Compound & Space group & System & Theory & Remark & Result \\
\hline
1T'-tantalum(IV) telluride & - & As$_\text{Te}$ (site 2 of 3), substituted fraction x = 1/18 & r²SCAN+D3(BJ) & - & average bond length at the dopant site (3 nearest neighbors) 2.615 Å \\
Y2NiZnO6 & R-3 & (11-20) surface, 10.9 Å film & CHGNet 0.3.0 (machine-learned potential) & - & surface energy 0.6 J m⁻² \\
orthorhombic InZn$_{3}$Au$_{4}$ & Pmma & Cd$_\text{In}$, substituted fraction x = 1/4 & r²SCAN & doubtful & mean density of states in a window of roughly ±0.4 eV centred on E$_{F}$ 0.217 states/eV per atom \\
tetragonal MoSc$_{2}$O$_{6}$ & P4$_{2}$/mnm & V$_\text{Mo}$ (q = 0), 36-atom cell, μ$_{i}$ = μ$_{i}$(pure element) & HSE & doubtful: it includes the strain energy of another functional's geometry & defect formation energy 13.7 eV \\